RbLiZnS2 (C2/c), +4.5% biaxial strain in the (100) plane by PET-MAD-S 1.6 (machine-learned potential) => volume 23.3 Å³/atom
TaAs (Immm) by r2SCAN => volume 17.6 Å³/atom